DFT results

clean monoclinic WO3(001) surface, band of the symmetric Mo-O stretch of O bonded to Mo and W (one mode per cell) at the reacting site after the step MoO2Cl2 → MoO2Cl* + Cl*, 1.1 nm² supercell by r2SCAN+rVV10 (remark: such values missed their lab check in r2SCAN+rVV10; the product may have lower forms) => ν̃_harm 940 cm^-1
amorphous Ga-Zn oxide (Ga:Zn = 1:1), O atom (bonded to 1 Ga and 3 Zn at 1.87 to 2.17 Å), defect-free, quenched sample 7 by HSE06 on r2SCAN geometries (remark: such values missed their lab check; a learned potential made the glass) => C_Q(¹⁷O) -2.80 MHz
H-terminated Ge(001)-(2×1) except at the reaction site, reaction SbH3(g) → SbH2* + H* (dissociative adsorption; SbH2 goes to the Sn atom and H to the Ge atom) at the two atoms of one dimer (bare Ge and bare Sn), surface cell area 2.56 nm² by HSE06-D3(BJ)//r2SCAN+rVV10 (remark: not checked against measurements; one fragment hasn't reached its own site; other bonds change too) => reaction energy relative to the separated reactants -1.81 eV
Al(CH3)3 adsorbed on Al/Ni-terminated NiAl(110) precovered with 1.2 iPr-dad per nm², 1.64 nm² cell, iPr-dad: 1,4-diisopropyl-1,4-diazabutadiene by optB88-vdW//rev-vdW-DF2 (remark: the same calculation in rev-vdW-DF2 missed its lab check on clean surfaces; the clean surface's cell may differ in width) => change in adsorption energy relative to the clean surface (positive = weaker binding) -0.24 eV